We ran r2SCAN+rVV10 on a neutral Ag vacancy (next to 6 Ag and 8 Sc) in Ag₂CoSc₃ (Cmmm) (36-atom cell, from the pure elements) and found that its formation energy is 1.46 eV. When bulk NiSi (Pnma) is measured, the band gap is 0 eV (metallic, no gap). When the (100) facet of nickel monosilicide (Pmmn) (5.9 Å film) is calculated with DFT-PBEsol, the theoretical band gap is 0.00 eV. We ran DFT (r2SCAN) on Co incorporated on the Cr sublattice in CuAl2-type dichromium boride (1 in 16) and found that its density of states within about 0.4 eV of the Fermi level is 0.721 states/eV per atom. We ran r2SCAN+rVV10 on Pt incorporated on the Cu sublattice in copper(II) metasilicate (Pmma) (1 in 6) (remark: not the ground state) and found that its substitution energy is 1.67 eV. We ran rev-vdW-DF2 on Zr2AsN (P4/mmm) (remark: doubtful: it includes the strain energy of another functional's geometry) and found that its formation energy is -0.98 eV per atom. We ran DFT-PBEsol on I₆KLaLiNa (R3) and found that its elastic Debye temperature is 104.6 K. We ran DFT (r2SCAN) on Cd incorporated on the Ga sublattice in As₄GaIn₅P₂ (P3m1) (1 in 4) and found that its theoretical widest gap near the Fermi level is 0.325 eV and its theoretical gap between filled and empty levels is 0.000 eV. We ran HSEsol on a neutral Os-on-Si antisite defect in Os₂Si₂Y (I4/mmm) (25-atom cell) and found that its density of states within about 0.4 eV of the Fermi level is 0.411 states/eV per atom. We ran DFT-PBEsol on C₂CdGeMo₄ (Amm2) and found that its volume is 13.6 Å³ per atom. When P incorporated on the O sublattice (site 1 of 2) in FeMn₂MoO₆ (R3) (1 in 24) is calculated with DFT (r2SCAN) (remark: doubtful: the cell isn't fully relaxed), the substitution energy is 4.69 eV. When Mo incorporated on the vanadium sublattice (next to 4 Co, 6 Ga and 4 V) in Co₂Ga₂V₃ (R3̄m) (1 in 12) is calculated with PBEsol+DMFT, the largest lasting moment of a d shell in the paramagnet is 0.466 μB and the largest instantaneous moment of a d shell is 1.898 μB. When Ta incorporated on the Y sublattice (next to 4 P) in AsP₂Y₄ (P2₁/m) (1 in 16) is calculated with DFT (r2SCAN), the density of states within about 0.4 eV of the Fermi level is 0.578 states/eV per atom. We ran DFT (r2SCAN) on Zn incorporated on the Ga sublattice (next to 1 Ga, 1 S and 2 Te) in a sheet of Ga₂STe (1 in 16) (remark: doubtful) and found that its electron affinity is 5.26 eV. We ran PET-OMat-S (machine-learned potential) on a neutral Pd vacancy (site 1 of 3) in Ba2SrPd9 (C2/m) (36-atom cell, from the pure elements) and found that its formation energy is 1.16 eV. We ran DFT (r2SCAN) on Os incorporated on the Ru sublattice in C54 Al₂Ru (1 in 8) and found that its lattice constant a is 4.703 Å, its lattice constant b is 7.986 Å, its lattice constant c is 8.789 Å, its mean distance from the doped site to its 10 nearest neighbours is 2.643 Å and its change in volume per atom is 0.087 %. We ran hybrid DFT (HSE06) on Cr incorporated on the Pt sublattice (site 2 of 2) in HfPt₂Se₈Sn (P2/m) (1 in 4) (remark: doubtful: it includes the strain energy of another functional's geometry) and found that its substitution energy is -0.49 eV. We ran DFT (LDA) on Sr2SnRuO6 (C2/m) and found that its magnetic moment is 0.20 μB per atom. When BaPdAgSb2 (P4/nmm) is calculated with DFT (r2SCAN), the density of states within about 0.4 eV of the Fermi level is 0.366 states/eV per atom. When a neutral H interstitial in Zr2TiSe6 (P-3m1) (36-atom cell, from the pure elements) is calculated with rVV10, the formation energy is 2.28 eV. We ran HISS on a film, in (001) orientation, of As₂Mg (about 8 Å thick) and found that its ionization energy is 5.03 eV. When the (110) surface of BaSr3Zn2 (P4mm) (5.5 Å film) is calculated with vdW-DF (remark: doubtful), the density of states within about 0.2 eV of the Fermi level is 0.797 states/eV per atom. We ran DFT (r2SCAN) on the (010) facet of CGe₂Si₅ (Cm) (5.5 Å film) (remark: doubtful: the cells may differ in a second way, such as a distortion that only some of them made, so their differences needn't come from the stated change) and found that its surface energy is 1.12 J/m². When the (001) facet of GaInZn (C2/m) (11.9 Å film) is calculated with DFT-PBEsol, the mean distance to the nearest neighbour is 2.634 Å, the distance between the film's outermost nuclei is 10.37 Å and the shortest distance between two atoms is 2.536 Å. When W substituting for Cu in L12 AuCu3 (Pm-3m) (1 in 24) is calculated with DFT-PBEsol, the density of states within about 0.4 eV of the Fermi level is 0.405 states/eV per atom. We ran HISS on Mo₃Ti (Fm3̄m) and found that its density of states within about 0.4 eV of the Fermi level is 0.689 states/eV per atom. We ran hybrid DFT (HSE06) on Al₇As₃P₄ (Cm) and found that its theoretical widest gap near the Fermi level is 2.082 eV and its theoretical gap between filled and empty levels is 2.082 eV. We ran hybrid DFT (HSE06) on Se incorporated on the Te sublattice in GaHgSbTe (R3m) (25% Se) and found that its theoretical widest gap near the Fermi level is 0.253 eV and its theoretical gap between filled and empty levels is 0.253 eV. When MgSb₂Zr (P3̄m1) is calculated with DFT (r2SCAN), the lattice constant a is 4.134 Å, the lattice constant c is 6.925 Å, the density is 5.819 g/cm³, the mean distance to the nearest neighbour is 2.948 Å and the shortest distance between two atoms is 2.947 Å. We ran SevenNet-l3i5 (machine-learned potential) on Pt₂TiZn₂ (C2/m) and found that its volume is 15.0 Å³ per atom. When Ag₂AlAu₅ (Pbam) is calculated with PET-OMAD-S (machine-learned potential), the shear modulus (Hill average) is 23.66 GPa, the Young's modulus (Hill average) is 67.18 GPa, the Poisson's ratio (Hill average) is 0.419, the longitudinal speed of sound in a polycrystal is 3.333 km/s, the transverse speed of sound in a polycrystal is 1.242 km/s and the elastic Debye temperature is 164.5 K. We ran HSE12 on the (001) facet of CaLiSb (Pnma) (4.1 Å film) and found that its theoretical smallest direct gap is 1.887 eV. When the (110) facet of MgPdRhSc (F4̄3m) (6.7 Å film) is calculated with hybrid DFT (HSE06) (remark: doubtful: it includes the strain energy of another functional's geometry), the surface energy is 1.44 J/m².